Calculated properties

formula	space group	case	theory	result
YAP (AlYO3)	-	(001) in-plane biaxial strain of -2.4%	r²SCAN	first-shell Y bond distance (max.) 2.557 Å; strain perpendicular to the (001) plane 1.711 %
NiYB2	Amm2, #38	-	r²SCAN	first-shell Y bond distance (max.) 3.139 Å